DFT results

Q: What does PBEsol (partly with r2SCAN force constants) + T-matrix and Boltzmann transport give for a Sb atom occupying a C lattice site (SbC) in 4H-SiC [P6₃mc, #186] (4H polytype, C(h) site, q = +1, no phonon-carrier scattering, defect concentration 1×10²⁰ cm⁻³, directionally averaged) (remark: the same calculation in r2SCAN missed its lab check on dopants that give free carriers; the defect's scattering is probably a little low; from a small supercell, whose images affect the defect strongly)?
A: The reduction in lattice thermal conductivity at room temperature is 68 % and the excess thermal resistivity at room temperature is 4.9 m K/kW.